First-principles data

formula & space group & system & theory & result \\
\hline
PtZn$_{4}$ & Cmcm & - & G0W0 from r2SCAN & lifetime of electrons at 2 eV by G0W0 17.6 fs; inelastic mean free path of electrons at 2 eV by G0W0 18.0 nm; inelastic mean free path of electrons at 5 eV by G0W0 4.0 nm; lifetime of holes at 2 eV by G0W0 14.9 fs; inelastic mean free path of holes at 2 eV by G0W0 9.0 nm \\
LiAu$_{2}$Ge & Fm$\bar{3}$m & - & G0W0 from r2SCAN & lifetime of electrons at 2 eV by G0W0 16.3 fs; inelastic mean free path of electrons at 2 eV by G0W0 14.3 nm; inelastic mean free path of electrons at 5 eV by G0W0 2.6 nm; lifetime of holes at 2 eV by G0W0 13.4 fs; inelastic mean free path of holes at 2 eV by G0W0 9.2 nm \\
Cu$_{2}$Au & Cmmm & - & G0W0 from r2SCAN & lifetime of electrons at 2 eV by G0W0 14.3 fs; inelastic mean free path of electrons at 2 eV by G0W0 19.2 nm; inelastic mean free path of electrons at 5 eV by G0W0 3.7 nm; lifetime of holes at 2 eV by G0W0 21.3 fs; inelastic mean free path of holes at 2 eV by G0W0 3.6 nm \\
NaCu$_{2}$Ga$_{8}$ & I4/mmm & start: r²SCAN & G0W0 from r2SCAN & lifetime of electrons at 2 eV by G0W0 12.3 fs; inelastic mean free path of electrons at 2 eV by G0W0 10.9 nm; lifetime of holes at 2 eV by G0W0 10.9 fs; inelastic mean free path of holes at 2 eV by G0W0 7.9 nm; inelastic mean free path of electrons at 5 eV by G0W0 3.1 nm \\
β-molybdenum digermanide & - & - & G0W0 from r2SCAN & lifetime of electrons at 2 eV by G0W0 16.2 fs; inelastic mean free path of electrons at 2 eV by G0W0 8.2 nm; inelastic mean free path of electrons at 5 eV by G0W0 2.2 nm; lifetime of holes at 2 eV by G0W0 15.8 fs; inelastic mean free path of holes at 2 eV by G0W0 5.6 nm \\
tantalum phosphide (TaP) & P$\bar{6}$m2 & - & G0W0 from r2SCAN & lifetime of electrons at 2 eV by G0W0 10.6 fs; inelastic mean free path of electrons at 2 eV by G0W0 7.6 nm; inelastic mean free path of electrons at 5 eV by G0W0 1.5 nm; lifetime of holes at 2 eV by G0W0 10.8 fs; inelastic mean free path of holes at 2 eV by G0W0 4.2 nm \\
InTe & Fm-3m & - & G0W0 from r2SCAN & lifetime of electrons at 2 eV by G0W0 12.3 fs; inelastic mean free path of electrons at 2 eV by G0W0 9.5 nm; inelastic mean free path of electrons at 5 eV by G0W0 2.5 nm; lifetime of holes at 2 eV by G0W0 8.6 fs; inelastic mean free path of holes at 2 eV by G0W0 6.4 nm \\
Mn$_{2}$CoNi & Fm$\bar{3}$m & start: r²SCAN & G0W0 from r2SCAN & lifetime of electrons at 2 eV by G0W0 12.7 fs; inelastic mean free path of electrons at 2 eV by G0W0 4.5 nm; lifetime of holes at 2 eV by G0W0 4.9 fs; inelastic mean free path of holes at 2 eV by G0W0 0.9 nm; inelastic mean free path of electrons at 5 eV by G0W0 0.9 nm; ratio of majority to minority electrons' paths at 2 eV by G0W0 5.3 \\
AuBe2 & P63/mmc & - & G0W0 from r2SCAN & lifetime of electrons at 2 eV by G0W0 16.5 fs; inelastic mean free path of electrons at 2 eV by G0W0 8.6 nm; inelastic mean free path of electrons at 5 eV by G0W0 2.9 nm; lifetime of holes at 2 eV by G0W0 15.6 fs; inelastic mean free path of holes at 2 eV by G0W0 10.7 nm \\
CuIn & P6/mmm & - & G0W0 from r2SCAN & lifetime of electrons at 2 eV by G0W0 14.6 fs; inelastic mean free path of electrons at 2 eV by G0W0 14.6 nm; inelastic mean free path of electrons at 5 eV by G0W0 3.5 nm; lifetime of holes at 2 eV by G0W0 13.5 fs; inelastic mean free path of holes at 2 eV by G0W0 8.5 nm \\
In$_{4}$Al & I4/m & start: r²SCAN & G0W0 from r2SCAN & lifetime of electrons at 2 eV by G0W0 12.5 fs; inelastic mean free path of electrons at 2 eV by G0W0 19.5 nm; lifetime of holes at 2 eV by G0W0 9.7 fs; inelastic mean free path of holes at 2 eV by G0W0 12.8 nm; inelastic mean free path of electrons at 5 eV by G0W0 3.3 nm \\
Cu$_{3}$Au$_{2}$ & I4/mmm & - & G0W0 from r2SCAN & lifetime of electrons at 2 eV by G0W0 16.3 fs; inelastic mean free path of electrons at 2 eV by G0W0 22.8 nm; inelastic mean free path of electrons at 5 eV by G0W0 3.5 nm; lifetime of holes at 2 eV by G0W0 26.9 fs; inelastic mean free path of holes at 2 eV by G0W0 3.7 nm \\
TiWC2 & P63/mmc & - & G0W0 from r2SCAN & lifetime of electrons at 2 eV by G0W0 10.7 fs; inelastic mean free path of electrons at 2 eV by G0W0 3.6 nm; inelastic mean free path of electrons at 5 eV by G0W0 0.9 nm; lifetime of holes at 2 eV by G0W0 14.1 fs; inelastic mean free path of holes at 2 eV by G0W0 8.3 nm \\
Ca$_{3}$WN$_{3}$ & Cmcm & start: r²SCAN & G0W0 from r2SCAN & lifetime of electrons at 2 eV by G0W0 1.7 fs; inelastic mean free path of electrons at 2 eV by G0W0 0.6 nm; inelastic mean free path of electrons at 5 eV by G0W0 0.3 nm \\
B2 PdIn & - & - & G0W0 from r2SCAN & lifetime of electrons at 2 eV by G0W0 16.4 fs; inelastic mean free path of electrons at 2 eV by G0W0 15.3 nm; inelastic mean free path of electrons at 5 eV by G0W0 4.5 nm; lifetime of holes at 2 eV by G0W0 12.3 fs; inelastic mean free path of holes at 2 eV by G0W0 6.7 nm \\
HfZrC$_{2}$ & R$\bar{3}$m & - & G0W0 from r2SCAN & lifetime of electrons at 2 eV by G0W0 18.8 fs; inelastic mean free path of electrons at 2 eV by G0W0 18.0 nm; inelastic mean free path of electrons at 5 eV by G0W0 3.1 nm; lifetime of holes at 2 eV by G0W0 14.0 fs; inelastic mean free path of holes at 2 eV by G0W0 6.1 nm \\
Pd$_{5}$SbTe$_{4}$ & R$\bar{3}$m & start: r²SCAN & G0W0 from r2SCAN & lifetime of electrons at 2 eV by G0W0 4.9 fs; inelastic mean free path of electrons at 2 eV by G0W0 2.4 nm; lifetime of holes at 2 eV by G0W0 6.7 fs; inelastic mean free path of holes at 2 eV by G0W0 1.9 nm; inelastic mean free path of electrons at 5 eV by G0W0 1.8 nm \\
rock-salt hafnium carbide & Fm$\bar{3}$m & - & G0W0 from r2SCAN & lifetime of electrons at 2 eV by G0W0 16.7 fs; inelastic mean free path of electrons at 2 eV by G0W0 18.0 nm; inelastic mean free path of electrons at 5 eV by G0W0 4.1 nm; lifetime of holes at 2 eV by G0W0 14.4 fs; inelastic mean free path of holes at 2 eV by G0W0 8.1 nm \\
Cu6Be2Si3 & Ibam & start: r²SCAN & G0W0 from r2SCAN & lifetime of electrons at 2 eV by G0W0 11.4 fs; inelastic mean free path of electrons at 2 eV by G0W0 8.0 nm; lifetime of holes at 2 eV by G0W0 13.7 fs; inelastic mean free path of holes at 2 eV by G0W0 5.2 nm; inelastic mean free path of electrons at 5 eV by G0W0 1.9 nm \\
Al$_{2}$Si & P6$_{3}$/mmc & - & G0W0 from r2SCAN & lifetime of electrons at 2 eV by G0W0 12.4 fs; inelastic mean free path of electrons at 2 eV by G0W0 16.4 nm; inelastic mean free path of electrons at 5 eV by G0W0 3.3 nm; lifetime of holes at 2 eV by G0W0 9.6 fs; inelastic mean free path of holes at 2 eV by G0W0 12.1 nm \\
Au$_{4}$Cd$_{3}$Zn & Im$\bar{3}$m & start: r²SCAN & G0W0 from r2SCAN & lifetime of electrons at 2 eV by G0W0 18.8 fs; inelastic mean free path of electrons at 2 eV by G0W0 21.8 nm; lifetime of holes at 2 eV by G0W0 15.3 fs; inelastic mean free path of holes at 2 eV by G0W0 17.9 nm; inelastic mean free path of electrons at 5 eV by G0W0 5.6 nm \\
PbTe$_{3}$ & P4/mmm & - & G0W0 from r2SCAN & lifetime of electrons at 2 eV by G0W0 5.9 fs; inelastic mean free path of electrons at 2 eV by G0W0 6.9 nm; inelastic mean free path of electrons at 5 eV by G0W0 3.4 nm; lifetime of holes at 2 eV by G0W0 10.5 fs; inelastic mean free path of holes at 2 eV by G0W0 9.8 nm \\
CaY$_{2}$S$_{3}$ & P6$_{3}$/mmc & start: r²SCAN & G0W0 from r2SCAN & lifetime of electrons at 2 eV by G0W0 4.3 fs; inelastic mean free path of electrons at 2 eV by G0W0 1.9 nm; inelastic mean free path of electrons at 5 eV by G0W0 0.4 nm \\
Ag$_{3}$Sn & I4/mmm & - & G0W0 from r2SCAN & lifetime of electrons at 2 eV by G0W0 13.7 fs; inelastic mean free path of electrons at 2 eV by G0W0 15.9 nm; inelastic mean free path of electrons at 5 eV by G0W0 3.8 nm; lifetime of holes at 2 eV by G0W0 13.1 fs; inelastic mean free path of holes at 2 eV by G0W0 12.8 nm \\
GaAl$_{2}$C & P3m1 & - & G0W0 from r2SCAN & lifetime of electrons at 2 eV by G0W0 12.7 fs; inelastic mean free path of electrons at 2 eV by G0W0 14.6 nm; inelastic mean free path of electrons at 5 eV by G0W0 3.1 nm; lifetime of holes at 2 eV by G0W0 7.5 fs; inelastic mean free path of holes at 2 eV by G0W0 5.4 nm \\
Ga$_{5}$Bi$_{2}$ & R$\bar{3}$m & start: r²SCAN & G0W0 from r2SCAN & lifetime of electrons at 2 eV by G0W0 9.5 fs; inelastic mean free path of electrons at 2 eV by G0W0 9.8 nm; lifetime of holes at 2 eV by G0W0 8.0 fs; inelastic mean free path of holes at 2 eV by G0W0 7.8 nm; inelastic mean free path of electrons at 5 eV by G0W0 1.9 nm \\
Cu$_{6}$Be$_{6}$Zn & I4/mmm & start: r²SCAN & G0W0 from r2SCAN & lifetime of electrons at 2 eV by G0W0 13.7 fs; inelastic mean free path of electrons at 2 eV by G0W0 15.9 nm; lifetime of holes at 2 eV by G0W0 11.8 fs; inelastic mean free path of holes at 2 eV by G0W0 6.2 nm; inelastic mean free path of electrons at 5 eV by G0W0 3.2 nm \\
HfZrN$_{2}$ & R$\bar{3}$m & start: r²SCAN & G0W0 from r2SCAN & lifetime of electrons at 2 eV by G0W0 9.3 fs; inelastic mean free path of electrons at 2 eV by G0W0 5.1 nm; lifetime of holes at 2 eV by G0W0 4.9 fs; inelastic mean free path of holes at 2 eV by G0W0 3.6 nm; inelastic mean free path of electrons at 5 eV by G0W0 0.6 nm \\
thallium monoselenide (TlSe) & Fm$\bar{3}$m & - & G0W0 from r2SCAN & lifetime of electrons at 2 eV by G0W0 9.3 fs; inelastic mean free path of electrons at 2 eV by G0W0 5.3 nm; inelastic mean free path of electrons at 5 eV by G0W0 2.3 nm; lifetime of holes at 2 eV by G0W0 3.8 fs; inelastic mean free path of holes at 2 eV by G0W0 2.7 nm \\
Sn$_{5}$Sb$_{6}$ & R$\bar{3}$m & start: r²SCAN & G0W0 from r2SCAN & lifetime of electrons at 2 eV by G0W0 12.9 fs; inelastic mean free path of electrons at 2 eV by G0W0 15.7 nm; lifetime of holes at 2 eV by G0W0 7.4 fs; inelastic mean free path of holes at 2 eV by G0W0 6.0 nm; inelastic mean free path of electrons at 5 eV by G0W0 2.6 nm \\
Ca$_{3}$ReN$_{3}$ & Cmcm & start: r²SCAN & G0W0 from r2SCAN & lifetime of electrons at 2 eV by G0W0 1.7 fs; inelastic mean free path of electrons at 2 eV by G0W0 0.5 nm; inelastic mean free path of electrons at 5 eV by G0W0 0.3 nm \\
Sb2Te & P-3m1 & - & G0W0 from r2SCAN & lifetime of electrons at 2 eV by G0W0 12.1 fs; inelastic mean free path of electrons at 2 eV by G0W0 14.3 nm; inelastic mean free path of electrons at 5 eV by G0W0 2.2 nm; lifetime of holes at 2 eV by G0W0 7.8 fs; inelastic mean free path of holes at 2 eV by G0W0 9.3 nm \\